First-principles data

InAlN2 (space group R3m), +1.6% biaxial strain in the (10-10) plane, other dimensions held | PBEsol+D3 | strain energy: 7.928 meV/atom | mean biaxial stress (tension positive): 5.890 GPa
HfAuGa (space group F-43m), +3% biaxial strain in the (001) plane | PET-OMat-S (machine-learned potential) | strain energy: 17.08 meV/atom | mean biaxial stress (tension positive): 4.423 GPa
SrSiO3 (space group Pm-3m), -0.8% uniaxial strain along [110] | PET-MAD-S 1.6 (machine-learned potential) | strain energy: 0.821 meV/atom | σ (uniaxial, tension positive): -3.341 GPa
ZnS (zinc(II) sulfide) (space group P3m1), +2% biaxial strain in the (10-10) plane | PBEsol | strain energy: 6.502 meV/atom | mean biaxial stress (tension positive): 2.661 GPa
AlInGa2As3Sb (space group Amm2), +4.5% biaxial strain in the (001) plane, other dimensions held | r²SCAN | strain energy: 40.88 meV/atom | mean biaxial stress (tension positive): 5.131 GPa
Rb2TeO2F4 (space group I4/m), -2.4% uniaxial strain along [001], other dimensions held | LDA | strain energy: 3.848 meV/atom | σ (uniaxial, tension positive): -0.853 GPa
BeZn2STe2 (space group P63mc), +3% biaxial strain in the (11-20) plane | PBEsol+D3(BJ) | strain energy: 15.79 meV/atom | mean biaxial stress (tension positive): 3.784 GPa
CsLiI2 (space group P4/nmm), -3% uniaxial strain along [001] | r²SCAN | strain energy: 3.176 meV/atom | σ (uniaxial, tension positive): -0.839 GPa